[HSE06, on the structure from r²SCAN+rVV10, of the electrons alone, at long wavelengths] rhombohedral K₂BrCl₅ (R3̄m): birefringence in HSE06 = 0.692, refractive index in HSE06 = 1.817
[HSE06, on the structure from r²SCAN, of the electrons alone, at long wavelengths] tetragonal BeF₆ (I4/mmm): birefringence in HSE06 = 0.116, refractive index in HSE06 = 1.296
[HSE06, on the structure from r²SCAN, of the electrons alone, at long wavelengths] rhombohedral K₂ZnC₂O₆ (R3̄m): birefringence in HSE06 = 0.178, refractive index in HSE06 = 1.616
[HSE06, on the structure from r²SCAN, of the electrons alone, at long wavelengths] tetragonal CaS₂C₂N₂ (P4̄m2): birefringence in HSE06 = 0.429, refractive index in HSE06 = 1.800
[HSE06, on the structure from r²SCAN+rVV10, of the electrons alone, at long wavelengths] trigonal Au₃CsS₂ (P3̄m1): birefringence in HSE06 = 0.360, refractive index in HSE06 = 2.279
[HSE06, on the structure from r²SCAN, of the electrons alone, at long wavelengths] monoclinic CaNa₄P₆O₁₈ (C2/c): birefringence in HSE06 = 0.019, refractive index in HSE06 = 1.520 [observed: CaNa4P6O18 (phase not stated): refractive index 1.581 (at 589 nm, greatest principal value)]
[HSE06, on the structure from r²SCAN, of the electrons alone, at long wavelengths] triclinic NaSbBr₂F₂ (P1̄): birefringence in HSE06 = 0.191, refractive index in HSE06 = 1.814
[HSE06, on the structure from r²SCAN, of the electrons alone, at long wavelengths] alpha-Bi₂O₅Se: birefringence in HSE06 = 0.125, refractive index in HSE06 = 2.104